Computed values

amorphous WO₃ slab with a surface OH density of 4.1 per nm², modeling the native oxide on tungsten, reaction Ru(tmm)(CO)3 → Ru(tmm)(CO)2* + CO (Ru(tmm)(CO)3 = tricarbonyl(trimethylenemethane)ruthenium) at a full inhibitor layer of acetic acid (bound by AcOH + OH* → C2H3O2* + H2O; 3.4 per nm²), less one molecule per cell,, 1.46 nm² supercell | optB88-vdW//r2SCAN+rVV10 (remark: not checked against measurements; one patch of a glass that a learned potential made) | ΔE, separated reactants → adsorbed products: 0.38 eV
Ru(0001) slab with an ordered (2×2) overlayer of O adatoms in threefold hcp positions (¼ monolayer), surface O atom (bonded to 3 Ru, and to Al of the adsorbate; 0.1 Å above the adsorbate-free surface's top heavy atom) beside intact adsorbed AlMe2(OiPr), surface coverage 0.99 nm⁻² | RPBE ΔSCF on r2SCAN+rVV10 geometries (remark: its lab check passed, but had no case like this) | binding energy of the O 1s photoemission line (zero at the Fermi level, calibrated using one measured line): 530.65 eV
low-density a-InGaZnO₄ model with ρ = 4.75 g·cm⁻³, Ga atom (bonded to 4 O; 3.39 Å from the defect) at an O vacancy (charge +2; the missing O was bonded to 1 In and 2 Zn; nearest metals In at 2.3 Å, Zn at 2.5 Å, Zn at 2.8 Å, Ga at 3.2 Å and Ga at 3.4 Å) | r²SCAN (remark: such values missed their lab check; a learned potential made the glass) | ⁷¹Ga quadrupole coupling constant (C_Q): 24.7 MHz | electric-field-gradient (EFG) asymmetry η: 0.71
chlorine incorporated in place of oxygen in an amorphous oxide of In, Ga and Zn in the atomic ratio 5:1:3, EF = EC, μ = ½E(Cl₂) and ½E(O₂), site with original d(O–Ga) = 1.79 Å, d(O–Zn) = 1.88 Å, d(O–In) = 2.10 Å | r²SCAN (remark: a learned potential made the glass; not checked against measurements; one site in one model) | formation energy at charge +1: 1.62 eV